Computed values

- Mg4BaGeSi2 (space group No. 123): PBEsol V/N 22.5 A^3/atom